1. inverse spinel Mg2SnO4 (Imma, No. 74): DD-r2SCANH with spin-orbit coupling excess of the smallest direct bandgap over the fundamental bandgap at the DD-r2SCANH level 0.00 eV